Within B2GP-PLYP-D3(BJ)//ωB97X-D3(BJ), the dissociation of MnOF2 into MnF2 and O in the gas phase (remark: not checked against measurements; the double hybrid and the other functionals disagree; spin-contaminated) is found to have a D_0 of 1.67 eV.
the gas-phase dissociation Au(OH) → Au + OH was studied in ωB97M-V//ωB97X-D3(BJ) (remark: not checked against measurements), where its D_0 equals 2.32 eV.
the gas-phase dissociation StBu → tBu + S (parent molecule: tert-butanethiyl radical) was studied in ωB97M-V//ωB97X-D3(BJ) (remark: not checked against measurements), where its D_0 equals 2.98 eV.
Within ωB97M-V//ωB97X-D3(BJ), gas-phase NSi2H6 fragmentation yielding SiH3N and SiH3 (parent molecule: disilylaminyl radical) (remark: not checked against measurements) is found to have a D_0 of 4.08 eV.